DFT results

Ca₂SmMgN₃ (calcium samarium magnesium nitride) (space group P4/mmm, tetragonal) by r2SCAN -> density 4.23 g/cm³, states at Fermi level 0.01 per eV per atom
Fe3CoN (space group Pm-3m) by r2SCAN -> density 7.45 g/cm³, energy above competing phases 137 meV/atom, cohesive energy 4.72 eV/atom, states at Fermi level 0.96 per eV per atom
Li2NbN2F (space group P-3m1) by r2SCAN -> density 4.31 g/cm³, energy above competing phases 52 meV/atom, cohesive energy 5.11 eV/atom
Mn₂Au₂Te (manganese gold telluride) (space group Cmcm, orthorhombic) by r²SCAN+rVV10 -> density 9.89 g/cm³, energy above competing phases 106 meV/atom, cohesive energy 3.71 eV/atom, states at Fermi level 0.19 per eV per atom
Ta₃N₄ (tantalum nitride) (space group Pnma, orthorhombic) by r2SCAN -> density 13.80 g/cm³, energy above competing phases -7 meV/atom, cohesive energy 7.46 eV/atom, states at Fermi level 0.19 per eV per atom
Hf₂VO₆ (hafnium vanadium oxide) (space group P4₂/mnm, tetragonal) by r²SCAN+U -> density 7.99 g/cm³, energy above competing phases 75 meV/atom
Cs₈Cu₆ReF₁₈ (cesium copper rhenium fluoride) (space group Fm3̄m, cubic) by r²SCAN+U -> density 1.87 g/cm³, energy above competing phases 210 meV/atom
rubidium polyphosphate (space group Cmcm, orthorhombic) by r2SCAN -> density 3.45 g/cm³, energy above competing phases 183 meV/atom, cohesive energy 4.79 eV/atom